Calculated properties

MgGa2GeN4 in I-42m, Al dopant on a Ge site by r²SCAN with HSE06 band edges (remark: further charges may be stable) => zero phonon line (electron capture at charge 0) 2.66 eV, relaxation energy (electron capture at charge 0) 0.56 eV, mean phonon energy (electron capture at charge 0) 65 meV, lower bound on the Huang Rhys factor (electron capture at charge 0) 8.6, classical barrier to nonradiative capture (electron capture at charge 0) 1.96 eV, emission peak if radiative (electron capture at charge 0) 2.10 eV
Li4SeO5 in C2/c by r²SCAN with HSE06 band edges (remark: only lower bounds) => p type limit above valence band 1.33 eV, n type limit below conduction band 0.87 eV